ScCuGa (C2/m) by r²SCAN → dNN(Cu–Ga) 2.41 Å, dNN(Sc–Cu) 2.84 Å
Ca2Pt4CuSn3 (P-4m2) by r²SCAN → dNN(Pt–Sn) 2.60 Å, dNN(Pt–Cu) 2.65 Å, dNN(Ca–Pt) 3.18 Å
C13H8AgF3N2O3S2 (P-1) by r2SCAN+rVV10 → dNN(Ag–N) 2.17 Å
Ca2PtZn7 (P-4m2) by r²SCAN → Zn–Zn nearest-neighbor distance 2.48 Å, dNN(Pt–Zn) 2.54 Å, dNN(Ca–Zn) 3.13 Å
(H3O)Cl·5H2O (Pbcm) by r2SCAN+rVV10 → dNN(O–H) 0.97 Å, dNN(H–Cl) 2.17 Å
BaLaNi2Ge4 (Amm2) by r²SCAN → dNN(Ni–Ge) 2.33 Å, dNN(La–Ge) 3.19 Å, dNN(Ba–Ge) 3.30 Å
Ta3Nb2 (I4/mmm) by r²SCAN → dNN(Ta–Nb) 2.86 Å
Pu2HCl3 (C2/m) by r2SCAN+U → dNN(Pu–H) 2.39 Å, dNN(Pu–Cl) 2.80 Å